Computed values

- reaction Ru(EtCp)(dmpd)* → Ru(dmpd)* + (EtCp)* on Ru(0001) precovered with 7.5 O per nm², 1.59 nm² cell, dmpd: 2,4-dimethylpentadienyl: harmonic transition-state theory on RPBE//rev-vdW-DF2 (remark: DFT didn't follow the whole path; may be too fast, as any rise to the separated fragments isn't counted; the reactant is unbound in this method, so this means little) lg(k_fwd/s⁻¹) at 200 °C -3.3, lg(k_fwd/s⁻¹) at 300 °C -0.4, lg(k_fwd/s⁻¹) at 400 °C 1.6
- reaction MoCp2* → Mo(Cp)* + (Cp)* on Mo(110): harmonic transition-state theory on optB88-vdW//rev-vdW-DF2 (remark: the same calculation in rev-vdW-DF2 missed its lab check on barriers) lg(k_fwd/s⁻¹) at 200 °C 9.6, lg(k_fwd/s⁻¹) at 300 °C 10.3, lg(k_fwd/s⁻¹) at 400 °C 10.8, common logarithm of the rate constant of the back reaction in s⁻¹ per site, at 300 °C and unit coverages 9.7